First-principles data

Formula & Symmetry & Method & Remark & Enthalpy of formation [eV/atom] \\
\hline
Ti$_{2}$CAl MAX phase & - & GGA-PBEsol & - & -0.77 \\
TiWAlC & P-6m2 & LAK & doubtful: it includes the strain energy of another functional's geometry & -0.44 \\